Simulation summary

- tetragonal TcCl₂F₂ in I4̄2m, No. 121: DFT-r2SCAN formation energy per atom -1.7 eV atom⁻¹
- tetragonal W₅CrP₂ in P4̄m2, No. 115: DFT-r2SCAN incompressibility 259 GPa
- tetragonal VMo₄GeB₂ in I4/mcm, No. 140, no spin: DFT-r2SCAN formation energy per atom -0.5 eV atom⁻¹
- monoclinic CrUO₆ in C2, No. 5: r²SCAN+U volume 18 Å^3/atom